crystal & symmetry & system & theory & remark & surface energy γ [J/m²] \\
\hline
MgScGa & P63/mmc & (10-10) surface, 4.1 Å film & HSE06 hybrid DFT & doubtful: it includes the strain energy of another functional's geometry & 1.6 \\